DFT results

According to HSE06+D3(BJ), a neutral F interstitial defect in Bi3SbSe3Te3 (space group Cm) (supercell size: 30 atoms, reference: pure elements) (remark: doubtful: it includes the strain energy of another functional's geometry) has a defect formation enthalpy ΔHf of -1.9 eV.
According to MACE-MPA-0 (machine-learned potential), Co4CuAl5 (space group P4/mmm) (remark: without LO-TO splitting) has a maximum zone-center phonon frequency (no LO-TO splitting) of 364 cm^-1.
At the PBEsol level, VW8 (space group I4/mmm) shows an electronic DOS in a window of about ±0.2 eV centered on the Fermi energy of 0.426 states/eV per atom.
At the PET-OMAD-S (machine-learned potential) level, the (11-20) V4ZnGeC2 surface (space group P-6m2) (d_slab = 7.3 Å) shows a surface formation energy of 2.7 J m⁻².